SrPtSi (P213) by r2SCAN meta-GGA → plasma energy 2.7 eV, root mean square Fermi speed 0.62 ×10⁶ m/s, states of both spins at Fermi level 0.17 per eV per atom, electron phonon coupling lambda 0.16, transport electron phonon coupling 0.16, phonon energy below which half of the transport coupling lies 14 meV
Ta2GaC MAX phase (P63/mmc) by PBEsol + SOC → plasma energy 4.8 eV, root mean square Fermi speed 0.54 ×10⁶ m/s, states of both spins at Fermi level 0.42 per eV per atom, electron phonon coupling lambda 0.41, transport electron phonon coupling 0.43, phonon energy below which half of the transport coupling lies 18 meV